Calculated properties

Q: What does ωB97X-D3(BJ) give for the reactant complex of the gas-phase ligand exchange Mo(CH2CHCH2)Cp(CO)2 + Al(CH3)3 → Mo(CH3)Cp(CO)2 + Al(CH2CHCH2)(CH3)2 (2S+1 = 1)?
A: The Mo-C bond length (bond that breaks during the reaction) is 2.18 Å, the Mayer bond order for the molybdenum–carbon bond that undergoes cleavage in the reaction is 1.87, the Al-C bond length (bond that breaks during the reaction) is 1.96 Å, the Mayer bond order for the aluminum–carbon bond that undergoes cleavage in the reaction is 1.07, the r_Mo–C (bond formed during the reaction) is 5.25 Å and the Mayer bond order of the Mo–C bond formed in the reaction is 0.00.